PBE gives GeSiN2O (Cm, #8) (+2% uniaxial strain parallel to [010]) an electron effective mass m* of 0.45 m_0. LDA gives ordered In0.25Ga0.75P (R3m, #160) (uniaxial [1-100] strain of +2.4%, laterally clamped) an electron effective mass m* of 0.10 m_0. vdW-DF-C09 predicts that ordered Sc0.6In0.4N (R-3m, #166) (+1% uniaxial strain parallel to [0001]) has an electron effective mass m* of 0.36 m_0. AM05 gives HfNb2GeO8 (Cm) (remark: doubtful) an electron effective mass m* of 0.84 m_0. LDA+U predicts that MgHf2O5 (Cmcm, #63) has an electron effective mass m* of 0.48 m_0. LDA gives InGa3Te4 (P3m1) (remark: doubtful: the gap is so narrow that the bands may be inverted) an electron effective mass m* of 0.06 m_0. LDA gives ordered Sn0.125Si0.875C (Cm, #8) (-1.5% uniaxial strain parallel to [001]) an electron effective mass m* of 0.35 m_0. PBEsol gives Na2AgInF6 (Fm-3m, #225) an electron effective mass m* of 0.49 m_0. r2SCAN+D3(BJ) gives InB5N6 (P-62m) an electron effective mass m* of 0.40 m_0. PBEsol gives Ba2HfPbO6 (P4/mmm, #123) an electron effective mass m* of 0.19 m_0. PBE predicts that Ca4Nb2O9 (P-3m1, #164) has an electron effective mass m* of 0.88 m_0. mBJ gives GeZr2O6 (C2, #5) (+0.5% uniaxial strain parallel to [001]) an electron effective mass m* of 1.87 m_0. LDA gives ZnSc2SiO6 (I4/m, #87) an electron effective mass m* of 1.33 m_0. vdW-DF-cx predicts that Cs2PbSnCl6 (P4/mmm) (+1.5% shear strain between [110] and [001]) (remark: doubtful: the result may have an error that comes from the set-up or the analysis) has an electron effective mass m* of 0.26 m_0. PBE gives a two-dimensional (2D) nanosheet of platinum diselenide an electron effective mass m* of 0.29 m_0. r²SCAN predicts that magnesium germanium arsenide (Pna21, #33) (remark: doubtful: the k-points may have missed a band edge, or a crossing of bands) has an electron effective mass m* of 0.12 m_0. PBEsol+D3(BJ) gives Sb2SSeI2 (Pmn21, #31) (-3% (001) biaxial strain) an electron effective mass m* of 0.26 m_0. PBE+D3 gives cubic lanthanum aluminum oxide (Pm-3m, #221) (-3% uniaxial strain parallel to [110]) an electron effective mass m* of 0.52 m_0. PBE predicts that CaHfTa2O8 (P2) (-2.4% uniaxial strain along [001], other dimensions held) has an electron effective mass m* of 1.40 m_0. When SiO2 (amorphous) is measured, the electron mass is 0.5 m_e (film, tunnelling effective mass, thermally grown thin oxide, Fowler-Nordheim tunnelling). PBEsol gives low quartz (silicon dioxide) (biaxially strained by +3.6% in the (0001) plane, cell otherwise fixed) an electron effective mass m* of 0.52 m_0. PBE gives Mg2HfGeO6 (R3, #146) (+2.25% (0001) biaxial strain) an electron effective mass m* of 0.43 m_0. PBE predicts that LiBiHf2O6 (C2/m) (+1.6% biaxial strain in the (001) plane, other dimensions held) has an electron effective mass m* of 1.64 m_0. PBE predicts that a two-dimensional (2D) nanosheet of ordered W0.5Mo0.5Se2 has an electron effective mass m* of 0.43 m_0. PBE+D3(BJ) gives LiBiI4 (Imma) (-1% biaxial strain in the (001) plane) an electron effective mass m* of 0.37 m_0.